First-principles data

* rhombohedral BiAlO3 (space group R3c), neutral Al vacancy: r2SCAN+rVV10 vacancy-induced change in total magnetic moment 1 μB